rev-vdW-DF2 gives CH2CH2I/Mo(110) (remark: this method missed its lab check; some starts fell apart, so it may be short-lived) a ΔEf (vs. CH4(g), HI(g), H2(g)) of 0.86 eV.

r2SCAN gives O-site N in amorphous In-Zn mixed oxide ([In]:[Zn] = 1:2) (mean over sites, Fermi level at the conduction band minimum, against ½N2 and ½O2) (remark: a learned potential made the glass; not checked against measurements, and a related check on crystals missed) a formation energy at charge +1 of 4.93 eV and a formation energy at charge -1 of 4.27 eV.

RPBE//rev-vdW-DF2 predicts that SiH2OC(CH3)(CHC(CH3)(O)) adsorbed on Co/Si-terminated CoSi2(110) (remark: the same calculation in rev-vdW-DF2 missed its lab check) has an E_form using CH4, H2O, SiH4 and H2 gases as references of 5.49 eV.

HISS predicts that interstitial O in amorphous InGaZnO4 (at a site where it rests at charge 0 as a peroxide ion, with O bonded to Ga at 1.91 Å, In at 2.13 Å, and O bonded to In at 2.19 Å, In at 2.33 Å, Fermi level at the conduction band minimum, against ½O2) (remark: a learned potential made the glass; not checked against measurements, and a related check on crystals missed; one site in one model; includes a lasting rearrangement of the glass) has a formation energy at charge -2 of -2.00 eV.

RPBE//rev-vdW-DF2 gives ScCl* on Al/Sc-terminated Al3Sc(111) precovered with 13.8 Al*/nm² (1.16 nm² cell) (remark: the same calculation in rev-vdW-DF2 missed its lab check on clean surfaces) a ΔEf (vs. Sc(s), HCl(g), H2(g)) of -1.81 eV and a change in E_ads with respect to the pristine surface (positive = less strongly bound) of 0.17 eV.

r2SCAN predicts that V_O near the a-SiO2/a-InGaZnO4 interface, model 2 (2.3 Å into the amorphous InGaZnO4 from interface 1, at a site bonded to 1 Ga + 1 In + 1 Zn, Fermi level at the VBM of amorphous InGaZnO4, against O2 molecules) (remark: one site in one model; not checked against measurements) has a formation energy of the defect with charge q = +1 of 3.00 eV.

HSE06 gives Zn substituting for Hf near the a-HfO2/a-InGaZn4O7 interface (1.0 Å into the amorphous HfO2 from interface 1, at a site bonded to 5 O, Fermi level at the VBM of amorphous InGaZn4O7, against hcp Zn and hcp Hf) (remark: one site in one model; a hybrid's energy for a metal is a doubtful reference; not checked against measurements) a formation energy of the defect with charge q = +2 of 5.64 eV, a formation energy of the defect with charge q = +1 of 7.11 eV, a formation energy of the defect with charge q = 0 of 8.31 eV, a formation energy of the defect with charge q = -1 of 10.19 eV and a formation energy of the defect with charge q = -2 of 11.64 eV.

rev-vdW-DF2 gives Co/Si-terminated CoSi(100) with adsorbed CoH(PF3) (remark: this method missed its lab check) a formation energy referenced to solid Co and gas-phase HF, PH3 and H2 of -2.81 eV.

HISS predicts that interstitial F in amorphous In-Zn oxide (In:Zn = 2:1) (at a site where it rests at charge -1 as a fluoride ion, with F bonded to In at 2.17 Å, In at 2.19 Å, In at 2.50 Å, Fermi level at the conduction band minimum, against ½F2) (remark: a learned potential made the glass; not checked against measurements; one site in one model) has a formation energy at charge -1 of -3.20 eV.

RPBE//rev-vdW-DF2 gives SiFN(CH3)2 adspecies on the Si termination of Mo3Si(110) (remark: the same calculation in rev-vdW-DF2 missed its lab check) a formation energy referenced to gas-phase CH4, NH3, SiH4, HF and H2 of 0.52 eV.

r2SCAN+rVV10//rev-vdW-DF2 predicts that adsorbed cyclo-C(CH)CHCHCHCH on the (111) surface of rhodium (remark: the same calculation in rev-vdW-DF2 missed its lab check; the slab's lower magnetic state isn't used) has a formation energy ΔEf with respect to gaseous CH4 and H2 of 5.71 eV.

rev-vdW-DF2 gives HCO adsorbed on Ru(0001) precovered with 1.3 PhEt per nm² (1.59 nm² cell, PhEt: ethylbenzene) (remark: this method missed its lab check on clean surfaces; an adsorbed state may be short-lived) a ΔEf (vs. CH4(g), H2O(g), H2(g)) of 1.00 eV.

r2SCAN+rVV10//rev-vdW-DF2 predicts that Ni(cyclo[CCHCHCHCH])Cp adsorbed on Si-terminated NiSi2(111) (remark: the same calculation in rev-vdW-DF2 missed its lab check) has a ΔEf (vs. Ni(s), CH4(g), H2(g)) of 12.36 eV.

rev-vdW-DF2 predicts that Hf/N-terminated HfN(100) with adsorbed NHN (remark: this method missed its lab check; the program warned about an electronic state) has a formation energy ΔEf with respect to gaseous NH3 and H2 of 0.88 eV.

DD-PBE0 gives an interstitial O2 molecule in amorphous Ga2O3 (at a site beside a void where it rests at charge 0 as a triplet O2 molecule, with O bonded to no metal, and O bonded to no metal, Fermi level at the conduction band minimum, against O2 gas) (remark: a learned potential made the glass; not checked against measurements, and a related check on crystals missed; without dispersion; one site in one model) a formation energy at charge 0 of 0.13 eV, a formation energy at charge -1 of -0.58 eV and a formation energy at charge -2 of -1.93 eV.

HSE06 predicts that a missing Si atom near the interface of SiO2 with Si(001) (model 3) (4.8 Å into the Si from interface 2, at a site bonded to 4 Si, Fermi level at the VBM of Si, against Si) (remark: one site in one model; a nearby site is lower; a lower state of another sort isn't counted; not converged with the cell's size; not checked against measurements) has a formation energy of the defect with charge q = +1 of 3.36 eV.